Simulation summary

Q: What does r2SCAN+rVV10 give for SrCeBr6 (space group C2/c)?
A: The hole effective mass at 12° from the c axis is 2.1 m_e, the hole mass 12° off the bc-plane normal is 12 m_e and the mh* along b is 23 m_e.

Task: estimate the r²SCAN result for Ca1 Cd2 F6 (space group No. 136).
Answer: hole effective mass mh* in the (001) plane 3.0 m_e and hole effective mass along [001] 3.8 m_e

Task: estimate the r2SCAN+U result for Ni1 O5 Se2 (space group No. 60).
Answer: hole effective mass along [001] 0.63 m_e, mh* along b 2.2 m_e and hole effective mass along the a axis 3.0 m_e

Task: estimate the r2SCAN+rVV10 result for C9H12BNO4 (space group No. 4).
Answer: hole effective mass along the a axis 1.5 m_e and mh* along b 3.8 m_e

Task: estimate the r²SCAN result for La2WO6 (space group Pbca).
Answer: hole effective mass along the a axis 2.8 m_e, mh* along b 5.0 m_e and hole effective mass along [001] 23 m_e

Q: What does r2SCAN+rVV10 give for KScGeTe3 (space group P21/m)?
A: The [101] hole mass is 0.75 m_e, the mh* along b is 0.76 m_e and the effective mass of holes at an angle of 14° to [10−1] is 9.0 m_e.

Task: estimate the r²SCAN result for F7 Gd1 Zr1 (space group No. 4).
Answer: mh* along b 22 m_e

Q: What does r²SCAN give for Ag1 In1 S4 Zr1 (space group No. 74)?
A: The hole effective mass along the a axis is 0.60 m_e, the hole effective mass along [001] is 1.2 m_e and the mh* along b is 1.4 m_e.

Task: estimate the r²SCAN result for Be1 Cd1 Se2 (space group No. 31).
Answer: hole effective mass along the a axis 0.28 m_e, hole effective mass along [001] 1.6 m_e and mh* along b 13 m_e

Q: What does r2SCAN+U+rVV10 give for Cl9 Mo2 Rb3 (space group No. 194)?
A: The hole effective mass mh* in the (001) plane is 3.1 m_e.

Q: What does r²SCAN give for O5 Pb1 Sr4 (space group No. 79)?
A: The hole effective mass mh* in the (001) plane is 15 m_e and the hole effective mass along [001] is 0.32 m_e.

Task: estimate the r2SCAN+rVV10 result for Br2 Hf1 I2 (space group No. 13).
Answer: effective mass of holes at an angle of 7° to [101] 0.39 m_e, effective mass of holes at an angle of 7° to [10−1] 1.3 m_e and mh* along b 47 m_e

Task: estimate the r²SCAN result for LaAl(BO3)2 (space group R-3).
Answer: hole effective mass mh* in the (001) plane 3.0 m_e and hole effective mass along [001] 8.8 m_e

Q: What does r2SCAN+rVV10 give for Ba2 In1 Se5 Tm1 (space group No. 36)?
A: The mh* along b is 0.55 m_e, the hole effective mass along [001] is 2.3 m_e and the hole effective mass along the a axis is 2.4 m_e.

Q: What does r2SCAN+rVV10 give for C8H18N2NiO6 (space group No. 4)?
A: The mh* along b is 14 m_e, the effective mass of holes at an angle of 17° to [10−1] is 14 m_e and the effective mass of holes at an angle of 12° to [101] is 35 m_e.

Q: What does r²SCAN give for Ba1 Nb8 O14 (space group No. 55)?
A: The mh* along b is 1.8 m_e, the hole effective mass along [001] is 5.2 m_e and the hole effective mass along the a axis is 6.6 m_e.

Task: estimate the r²SCAN result for Al1 Cs1 O8 Se2 (space group No. 12).
Answer: mh* along b 1.3 m_e and m* of holes at 13° from the a-axis 18 m_e

Q: What does r2SCAN+rVV10 give for ordered Cs0.75K0.25I (space group No. 65)?
A: The hole effective mass along the a axis is 2.4 m_e, the hole effective mass along [001] is 2.4 m_e and the mh* along b is 2.4 m_e.

Q: What does r²SCAN give for Cs2 F5 O1 Tl1 Zr1 (space group No. 107)?
A: The hole effective mass mh* in the (001) plane is 8.8 m_e and the hole effective mass along [001] is 0.39 m_e.

Q: What does r2SCAN+U give for H1 Mn2 O5 V1 (space group No. 62)?
A: The mh* along b is 4.3 m_e, the hole effective mass along [001] is 44 m_e and the hole effective mass along the a axis is 47 m_e.

Task: estimate the r²SCAN result for Ag1 Al1 F6 Zn1 (space group No. 163).
Answer: hole effective mass mh* in the (001) plane 8.1 m_e and hole effective mass along [001] 4.6 m_e

Q: What does r2SCAN+U+rVV10 give for Br6 Li2 Mo1 (space group No. 148)?
A: The hole effective mass mh* in the (001) plane is 2.2 m_e and the hole effective mass along [001] is 1.5 m_e.

Task: estimate the r2SCAN+U+rVV10 result for C2 O6 V1 (space group No. 2).
Answer: hole mass 13° off the bc-plane normal 1.9 m_e, effective mass of holes at an angle of 18° to [11−1] 5.1 m_e and effective mass of holes at an angle of 22° to [011] 16 m_e

Q: What does r2SCAN+rVV10 give for I1 Lu1 Se1 (space group No. 59)?
A: The hole effective mass along the a axis is 0.36 m_e, the mh* along b is 0.72 m_e and the hole effective mass along [001] is 1.4 m_e.